Compound & Symmetry & Case & Functional & Remark & Result & lab value \\
\hline
trigonal AlSc$_2$N$_3$ & P-3m1, No. 164 & - & HSE & - & calculated minimum vertical band gap 3.059 eV & - \\
trigonal Ge$_5$Si$_3$ & P3m1, No. 156 & biaxially strained by +1.5% in the (0001) plane & r²SCAN & - & lowest optical phonon frequency at Γ (imaginary shown as negative) 60.96 cm^-1 & - \\
trigonal VTaN$_2$ & P3m1, No. 156 & -3% [0001] uniaxial strain, lateral dimensions fixed & GGA-PBEsol & - & DOS within ~0.4 eV of E$_F$ 0.518 states/eV per atom; uniaxial normal stress (compression negative) -23.83 GPa & - \\
orthorhombic MoNb$_3$CN$_3$ & Pmm2, No. 25 & - & r²SCAN & - & volume per atom 10.8 A^3/atom & - \\
trigonal Al$_3$P$_2$As & P3m1, No. 156 & - & GGA-PBE & - & average electron effective mass 0.34 mₑ & - \\
B20 manganese silicide & - & biaxially strained by +1% in the (001) plane & GGA-PBEsol & - & magnetic moment 0.47 μB per atom & unstrained MnSi (P213): saturation moment per atom = 0.2 μB (below Curie temperature) \\
orthorhombic GeSiO$_4$ & Cmmm, No. 65 & +3% [010] uniaxial strain, lateral dimensions fixed & rigid-ion Morse (force field) & - & strain energy 12.04 meV per atom; uniaxial normal stress (compression negative) 13.70 GPa & - \\
cubic Co$_4$CdMgO$_8$ & F-43m, No. 216 & - & SCAN & - & calculated energy band gap 1.83 eV & - \\
Pb3C2Ge & Cmc21 & at 2 GPa & GGA-PBEsol & - & volume per atom 21.2 A^3/atom & - \\
K2CaC2O6 & R-3m & -1.5% biaxial strain in the (0001) plane, other dimensions held & SCAN & doubtful & hole conductivity effective mass (directional harmonic mean) 2.152 mₑ & - \\
monoclinic indium(II) selenide & C2/m, No. 12 & +2.25% axial strain in the [010] direction & PBE+D3 & - & strain energy 1.997 meV per atom; uniaxial normal stress (compression negative) 1.063 GPa & - \\
TaWAs4 & Cmmm & - & PET-OMAD-S (machine-learned potential) & - & bulk modulus 151 GPa & - \\